[HISS] interstitial H in amorphous InGaZnO4, 168-atom sample no. 7, Fermi level at the conduction band minimum, against ½H2 (remark: a learned potential made the glass; not checked against measurements): formation energy at the most stable site (charge +1) = -0.64 eV, formation energy at the most stable site (charge -1, counting only the hydride at -1) = 0.27 eV
[HSE06 hybrid DFT] oxygen vacancy (V_O) in amorphous indium gallium oxide with In:Ga = 3:1, number of atoms: 180, sample index: 7, Fermi level: CBM, reference: ½O2 (remark: a learned potential made the glass; not checked against measurements): formation energy at the most stable site (charge +2) = 1.25 eV, formation energy at the most stable site (charge 0) = 2.41 eV